{"compound": "rhombohedral PtAgCu3", "space_group": "R3m", "method": "DFT-LDA", "remark": "doubtful: it includes the strain energy of another functional's geometry", "formation energy [eV per atom]": 0.0}
{"compound": "hexagonal SrHSI", "space_group": "P63mc", "method": "PET-OMat-S (machine-learned potential)", "formation energy [eV per atom]": -1.3}
{"compound": "orthorhombic V3Rh5", "space_group": "Amm2", "method": "r²SCAN+SOC", "formation energy [eV per atom]": -0.4}
{"compound": "cubic MgZrIrNi", "space_group": "F-43m", "method": "SevenNet-l3i5 (machine-learned potential)", "formation energy [eV per atom]": -0.6}
{"compound": "cubic TiAg2In", "space_group": "F-43m", "method": "DFT-LDA", "formation energy [eV per atom]": 0.0}
{"compound": "monoclinic MgCd3S2Te2", "space_group": "Cm", "method": "vdW-DF3-opt1", "formation energy [eV per atom]": -0.7}
{"compound": "monoclinic BaSrBiTaO6", "space_group": "Cm", "method": "MACE-MPA-0 (machine-learned potential)", "formation energy [eV per atom]": -2.7}
{"compound": "orthorhombic La2TaNb3Ir4", "space_group": "C222", "method": "OFR2", "formation energy [eV per atom]": -0.6}
{"compound": "CsNa4CuO2Se", "space_group": "P4/mmm", "method": "r²SCAN+D3(BJ)", "formation energy [eV per atom]": -1.1}
{"compound": "NaAlSe2", "space_group": "I4/mcm", "method": "DFT (PBEsol)", "formation energy [eV per atom]": -1.0}
{"compound": "cubic ordered Hf0.5Ti0.5Ir3", "space_group": "Fm-3m", "method": "r2SCAN meta-GGA", "formation energy [eV per atom]": -0.8}
{"compound": "rhombohedral Cu3AsSeS3", "space_group": "R3m", "method": "DFT (PBEsol)", "formation energy [eV per atom]": -0.2}
{"compound": "cubic Zr6AuAg", "space_group": "Pm-3", "method": "DFT-LDA", "formation energy [eV per atom]": -0.3}
{"compound": "tetragonal ScRh2PtB", "space_group": "P4/mmm", "method": "MS2", "remark": "doubtful: it includes the strain energy of another functional's geometry", "formation energy [eV per atom]": -0.7}
{"compound": "tetragonal InGaAlBN4", "space_group": "I-4", "method": "DFT-LDA", "remark": "doubtful: it includes the strain energy of another functional's geometry", "formation energy [eV per atom]": -0.8}
{"compound": "Ir3Cu", "space_group": "Pmmm", "method": "PET-OMAD-S (machine-learned potential)", "formation energy [eV per atom]": 0.1}
{"compound": "Cu4TiS4", "space_group": "I-42m", "method": "SCAN", "remark": "doubtful: it includes the strain energy of another functional's geometry", "formation energy [eV per atom]": -0.7}
{"compound": "MgCd4S3Te2", "space_group": "I-4m2", "method": "r2SCAN meta-GGA", "formation energy [eV per atom]": -0.8}
{"compound": "tetragonal Ti3RhMnCo", "space_group": "I4/mmm", "method": "MACE-MPA-0 (machine-learned potential)", "formation energy [eV per atom]": -0.5}
{"compound": "monoclinic Ag2SiTe3", "space_group": "P21/c", "method": "SevenNet-0 (machine-learned potential)", "formation energy [eV per atom]": -0.1}
{"compound": "cubic ScHfAl4", "space_group": "F-43m", "method": "r2SCAN meta-GGA", "formation energy [eV per atom]": -0.5}
{"compound": "monoclinic Ca2HfZrSb2P2", "space_group": "P2/m", "method": "LAK", "remark": "doubtful: it includes the strain energy of another functional's geometry", "formation energy [eV per atom]": -1.0}
{"compound": "monoclinic Sn6SiGe5", "space_group": "Cm", "method": "HSE06 hybrid DFT", "formation energy [eV per atom]": 0.0}
{"compound": "tetragonal Al3SbAs2", "space_group": "I-4m2", "method": "DFT (PBEsol)", "formation energy [eV per atom]": -0.3}
{"compound": "trigonal In2GaSb3", "space_group": "P3m1", "method": "SG4", "formation energy [eV per atom]": 0.0}
{"compound": "tetragonal CaPt2P4", "space_group": "I4/mmm", "method": "r2SCAN meta-GGA", "formation energy [eV per atom]": -0.6}
{"compound": "Ca2Ag3Au3Ga4", "space_group": "Imm2", "method": "PET-MAD-S 1.6 (machine-learned potential)", "formation energy [eV per atom]": -0.4}
{"compound": "Ca2NH", "space_group": "R-3m", "method": "HSE06 hybrid DFT", "remark": "doubtful: it includes the strain energy of another functional's geometry", "formation energy [eV per atom]": -0.8}
{"compound": "CaCuAs", "space_group": "P63/mmc", "method": "AM05", "formation energy [eV per atom]": -0.8}
{"compound": "rhombohedral Pb7S3Se4", "space_group": "R3m", "method": "DFT-LDA", "formation energy [eV per atom]": -0.6}
{"compound": "trigonal Sr2SF2", "space_group": "P-3m1", "method": "DFT (PBEsol)", "formation energy [eV per atom]": -3.2}
{"compound": "tetragonal Cs2CdGeS4", "space_group": "I-4", "method": "AM05", "formation energy [eV per atom]": -0.9}